monoclinic Ba4Pt2Bi5 (space group P2/m, monoclinic)
functional: r²SCAN+rVV10
optical dielectric constant (real part, 633 nm): 1.1
imaginary part of the dielectric function at 633 nm: 12

orthorhombic Sr2NiSi (space group Amm2, orthorhombic)
functional: r2SCAN meta-GGA
average volume per atom: 27.2 Å³/atom